First-principles data

formula & symmetry & system & functional & surface energy γ [J/m^2] \\
\hline
TaTiSi$_2$ (010) & Cmmm & 11.1 Å thin film & MACE-MPA-0 (machine-learned potential) & 1.27 \\
WC-type VN (11$\bar{2}$0) & P$\bar{6}$m2 & 8.1 Å thin film & SevenNet-l3i5 (machine-learned potential) & 3.04 \\
IrPtGeSi (010) & Pmc2$_1$ & 18.2 Å thin film & DFT-PBEsol & 2.13 \\
B2 ScRh (110) & Pm$\bar{3}$m & 9.0 Å thin film & DFT-r2SCAN & 1.74 \\